Calculated properties

amorphous SiO2 with 4.1 OH per nm², reaction O-H* + SiH2I2 → O-SiH2I* + HI at a full inhibitor layer of (dimethylamino)trimethylsilane (bound by SiMe3(NMe2) + H* → SiC3H9* + C2H7N; 2.8 per nm²), less one molecule per cell,, 1.45 nm² cell by r²SCAN+rVV10 (remark: not checked against measurements; one patch of a glass that a learned potential made; the slab has a lower form) → reaction energy with the products still adsorbed, referenced to the separated reactants -0.39 eV, net reaction energy with reactants and products at infinite separation -0.22 eV
bare Mo(110), reaction MoO2Br2 → MoOBr2* + O* at a full inhibitor layer of butanethiol (bound by BuSH → C4H9S* + ½ H2; 5.9 per nm²), 1.54 nm² cell by optB88-vdW//r²SCAN+rVV10 (remark: not checked against measurements; the inhibitors move aside, over an unknown barrier) → reaction energy with the products still adsorbed, referenced to the separated reactants -1.68 eV
a-HfO2 slab with 6.7 surface OH per nm², reaction O-H* + MoO2Cl2 → O-MoO2Cl* + HCl at a full inhibitor layer of bis(dimethylamino)dimethylsilane (bound by SiMe2(NMe2)2 + H* → SiC4H12N* + C2H7N; 1.7 per nm²), less one molecule per cell,, 1.19 nm² cell by rev-vdW-DF2//r²SCAN+rVV10 (remark: not checked against measurements; one patch of a glass that a learned potential made) → reaction energy with the products still adsorbed, referenced to the separated reactants -0.97 eV, net reaction energy with reactants and products at infinite separation -0.47 eV
clean amorphous Al2O3, reaction Ru(dmbd)(CO)3 → Ru(dmbd)(CO)2* + CO (Ru(dmbd)(CO)3 = tricarbonyl(2,3-dimethylbutadiene)ruthenium), 1.11 nm² cell by ωB97M-V//r²SCAN+rVV10 (remark: not checked against measurements; one patch of a glass that a learned potential made) → reaction energy with the products still adsorbed, referenced to the separated reactants -0.23 eV, net reaction energy with reactants and products at infinite separation -0.03 eV, by-product desorption energy 0.21 eV
amorphous MoO3 with 4.1 OH per nm² (a model of molybdenum's native oxide), reaction [C2H3O2]* + MoCl5 → Cl* + [C2H3O2]MoCl4* at a full inhibitor layer of acetic acid (bound by AcOH + OH* → C2H3O2* + H2O; 4.1 per nm²), less one molecule per cell,, 1.46 nm² cell by rev-vdW-DF2//r²SCAN+rVV10 (remark: not checked against measurements; a structure isn't fully relaxed; one patch of a glass that a learned potential made; the reference layer relaxed to a lower form) → reaction energy with the products still adsorbed, referenced to the separated reactants -0.66 eV
pristine Cu(111), reaction Co(CO)3(NO) → Co(CO)2(NO)* + CO* at a full inhibitor layer of aniline (bound by aniline → C6H6N* + ½ H2; 5.4 per nm²), less one molecule per cell,, 1.48 nm² cell by optB88-vdW//r²SCAN+rVV10 (remark: not checked against measurements) → reaction energy with the products still adsorbed, referenced to the separated reactants 1.25 eV
pristine W(110), reaction SiH3(NSi2H6) → SiH3* + NSi2H6* at a full inhibitor layer of butanethiol (bound by BuSH → C4H9S* + ½ H2; 6.1 per nm²), less one molecule per cell,, 1.48 nm² cell by rev-vdW-DF2//r²SCAN+rVV10 (remark: not checked against measurements; other bonds change too; the inhibitors move aside, over an unknown barrier; the reference layer relaxed to a lower form) → reaction energy with the products still adsorbed, referenced to the separated reactants -1.90 eV
bare Ru(0001), reaction [C4H6O2]H* + RuO4 → [C4H6O2]ORuO2(OH)* at a full inhibitor layer of butanoic acid (bound by nPrCOOH → C4H7O2* + ½ H2; 6.3 per nm²), less one molecule per cell,, 1.57 nm² cell by r²SCAN+rVV10 (remark: not checked against measurements) → reaction energy with the products still adsorbed, referenced to the separated reactants -1.25 eV
β-Si3N4(0001) with 6.0 OH and 6.0 NH per nm², carrying the product of O-H* + Mo(C6H6)2 → O-Mo(C6H6)(C6H6·H)*, reaction Mo(C6H6)(C6H6·H)* + H2 → MoH(C6H6)(C6H6·H)* + H* (with that H on an atom that held the fragment), 1.50 nm² cell by optB88-vdW//r²SCAN+rVV10 (remark: not checked against measurements; a product has no bond to the surface, and might desorb; other bonds change too; the slab has a lower form) → reaction energy with the products still adsorbed, referenced to the separated reactants -0.34 eV
(0001) face of 4H-SiC with a single OH on every outermost silicon, reaction O-H* + Ru(PhEt)(Et-chd) → O-Ru(Et-chd)(PhEt·H)* (Ru(PhEt)(Et-chd) = (1-ethyl-1,4-cyclohexadiene)(ethylbenzene)ruthenium), 0.98 nm² cell by HSE06-D3(BJ)//r²SCAN+rVV10 (remark: not checked against measurements; on the hexagonally stacked one of this polytype's two terraces) → reaction energy with the products still adsorbed, referenced to the separated reactants 0.80 eV
TiN (100), bare, reaction Mo(CO)6 → Mo(CO)5* + CO* at a full inhibitor layer of pyrrole (bound by pyrrole → C4H4N* + ½ H2; 3.9 per nm²), 1.78 nm² cell by rev-vdW-DF2//r²SCAN+rVV10 (remark: not checked against measurements; the inhibitors move aside, over an unknown barrier) → reaction energy with the products still adsorbed, referenced to the separated reactants 0.63 eV